First-principles data

1. hydrogen interstitial (H_i) in amorphous Sn-Zn oxide with Sn:Zn = 1:2, charge -1, with H bonded to Zn at 1.65 Å, Zn at 1.89 Å, Zn at 2.23 Å, and 2.40 Å from the nearest O: r²SCAN (remark: a learned potential made the glass; this method's wavenumbers just missed their lab check) highest-frequency H vibrational mode (harmonic) 1385 cm^-1, Bader charge on H -0.45 e
2. interstitial H in amorphous In2O3 (in cells of 150 atoms), charge -1, with H bonded to In at 1.86 Å, In at 1.89 Å, and 2.47 Å from the nearest O: r²SCAN (remark: a learned potential made the glass; this method's wavenumbers just missed their lab check) highest-frequency H vibrational mode (harmonic) 1627 cm^-1, Bader charge on H -0.47 e